First-principles data

At the r2SCAN+rVV10 level, orthorhombic BiGaMgTe in Pmm2 shows a formation energy of -0.46 eV/atom.
At the r2SCAN+D3 level, monoclinic Se₆Sr₂TiZr in P2₁/m shows a formation energy of -1.80 eV/atom.
At the DFT (PBE) level, tetragonal LaNiO₄Sr in I4mm shows a formation energy of -2.34 eV/atom.
According to DFT (r2SCAN), orthorhombic NiOsSi in Pnma has a formation energy of -0.32 eV/atom.
According to r2SCAN+rVV10, tetragonal Al₂RaTe₄ in P4/nbm has a formation energy of -1.04 eV/atom.
According to DFT (PBE), Rb3BO3 in Cmcm (no spin) has a formation energy of -1.87 eV/atom.
At the DFT (r2SCAN) level, hexagonal TaV₂ in P6₃/mmc shows a formation energy of -0.14 eV/atom.
According to DFT (r2SCAN), cubic Br₆Cs₂MgPd in Fm3̄m has a formation energy of -1.43 eV/atom.
At the DFT (r2SCAN) level, Y12Ga7 in Im-3 shows a formation energy of -0.47 eV/atom.
At the DFT (r2SCAN) level, Ba3Ga4Ge2H4 in P3m1 shows a formation energy of -0.58 eV/atom.
According to DFT (r2SCAN), Cu2ZnMn2Se4 in Fmm2 has a formation energy of -0.60 eV/atom.
At the r2SCAN+rVV10 level, orthorhombic C₂Mo₂N₃Ta₃ in Amm2 shows a formation energy of -0.90 eV/atom.
At the DFT (r2SCAN) level, tetragonal LiNdPb₆ in P4/mmm shows a formation energy of -0.32 eV/atom.
According to DFT (r2SCAN), orthorhombic Cu₂S₃Si in Imm2 has a formation energy of -0.54 eV/atom.
According to r2SCAN+U, rhombohedral F₆FeY in R3̄ has a formation energy of -3.51 eV/atom.
At the r2SCAN+rVV10 level, orthorhombic ClLuSe in Pmmn shows a formation energy of -2.32 eV/atom.
At the r2SCAN+rVV10 level, hexagonal AsCaCu in P6₃/mmc shows a formation energy of -0.95 eV/atom.
According to hybrid DFT (HSE06), zircon-type BNbO₄ has a formation energy of -2.67 eV/atom.
At the DFT (r2SCAN) level, LiPrSn in F-43m shows a formation energy of -0.60 eV/atom.
At the DFT (PBE) level, chernovite-(Y) (yttrium arsenate) shows a formation energy of -2.38 eV/atom.
According to r2SCAN+U, LiNiFe2O4 in P1 has a formation energy of -1.62 eV/atom.
According to r2SCAN+D4, (PSBr3)2(Br2) in P-1 has a formation energy of -0.28 eV/atom.
At the DFT (r2SCAN) level, hexagonal SnTi₅ in P6̄2m shows a formation energy of -0.15 eV/atom.
According to DFT (r2SCAN), monoclinic F₆Na₂RbSc in Pc has a formation energy of -3.52 eV/atom.